DFT results

According to LDA, PbY2CdO6 [R3] has an orientationally averaged effective hole mass (harmonic average) of 1.780 mₑ. At the HSE06 level, Rh3V [Pm-3m] (-1.2% uniaxial strain along [001]) shows a mean density of states in a window of roughly ±0.2 eV centred on E_F of 0.382 states/eV per atom, an average electron speed at the Fermi level of 6.543 10⁵ m/s, an energy relative to the unstrained structure of 2.029 meV atom⁻¹ and a σ (uniaxial, tension positive) of -4.151 GPa. At the PBEsol level, PbSn2Si [P-6m2] (-3% uniaxial strain along [0001], other dimensions held) (remark: without LO-TO splitting) shows a highest Γ-point phonon frequency of 417 cm⁻¹. At the DD-r2SCANH level, CdN6 [C2] shows a theoretical band gap E_g of 4.82 eV.